{"formula": "ferroelectric LiNbO3", "case": "(11-20)-oriented surface, 7.7 Å thick film", "xc": "DFT (PBEsol)", "IP [eV]": 7.19}
{"formula": "orthorhombic MoMnCo2P2", "sg": "Pmn2_1, No. 31", "xc": "DFT (r2SCAN)", "net magnetization [μB per atom]": 0.78}
{"formula": "trigonal ZrSe2", "sg": "P-3m1, No. 164", "case": "Sb_{Se}, (0001)-oriented, in-plane biaxial strain of +0.75%, 1 of 18 sites doped", "xc": "PBE+D3(BJ)", "remark": "doubtful", "net μ_spin per cell [Bohr magnetons]": 0.169, "largest on-site spin moment [Bohr magnetons]": 0.030}
{"formula": "rhombohedral KAsF6", "sg": "R-3, No. 148", "case": "(11-20)-oriented surface, 7.4 Å thick film", "xc": "DFT (r2SCAN)", "IP [eV]": 10.13}